Computed values

* BaCu2GeS4 (P3121), La on Ba's site: r²SCAN with HSE06 band edges zero-phonon line for hole capture in charge state -1 1.72 eV, lattice reorganization energy λ (h⁺ capture, initial q = -1) 0.58 eV, average phonon energy ⟨ħω⟩ for hole trapping at a defect of charge -1 24 meV, HR factor S, lower limit (h⁺ capture, charge state -1) 24.2, ΔE_b (classical, nonradiative hole capture, q = -1) 0.56 eV, photoluminescence peak energy for radiative recombination of a valence-band hole with the defect in charge state -1 1.14 eV
* NpIClF (R3m): r²SCAN+rVV10 area-normalized exfoliation energy 12.8 meV/Å², E_exf 48 meV/atom, electrostatic potential step across the monolayer 0.37 eV
* PdAuF5 (P-1), (010) surface, ending in half a plane of Au over F, from the bulk band edges: r2SCAN meta-GGA EA 6.3 eV
* Ru2O5 (001) surface (C2/c), outermost layer O, subsurface O and Ru: r2SCAN meta-GGA displacement of surface oxygen atoms away from the middle of the slab 0.59 Å
* PrHo3S6 (P21/m), N on S's site, site 2e at 0.39 0.25 0.56, in the growth that favours it most: r²SCAN with HSE06 band edges (remark: further charges may be stable) ΔH_f (E_F = E_VBM + E_g/2) 1.48 eV
* AuSO4 (P-1): r²SCAN+rVV10 E_hull 61 meV/atom, cohesion energy 3.93 eV/atom, density ρ 5.74 g/cm^3, ΔE_f with SOC -0.882 eV/atom
* Sr3CaHf4O12 (Pm), Hf on Ca's site: r²SCAN with HSE06 band edges full width at half maximum of the emission band at 300 K for hole capture at charge +1 0.69 eV
* iron ditelluride (111) surface (Pa-3), outermost layer 3 Te, subsurface Te: r2SCAN meta-GGA work function 5.2 eV
* CrRh3 (100) surface (Pm-3m), outermost layer CrRh, subsurface 2 Rh: r2SCAN meta-GGA work function 4.7 eV
* Nb3S4 (P63/m), v_S^{×} defect, site 2c at 1/3 2/3 0.25, S-rich: r2SCAN meta-GGA unrelaxed E_form 3.77 eV, change in total magnetization 0.0 Bohr magnetons
* (VO)2(SeO3)3 (P21/c), Va_V^{×} defect, site 4e at 0.34 0.55 0.65, V-rich: r2SCAN meta-GGA unrelaxed E_form 16.34 eV, change in total magnetization 1 Bohr magnetons
* tetradymite-type Bi2Te2Se (R-3m), interstitial H: r²SCAN+rVV10 with HSE06 band edges trap level E_t − E_v (0/+) 0.70 eV, trap depth E_c − E_t (0/+) 0.00 eV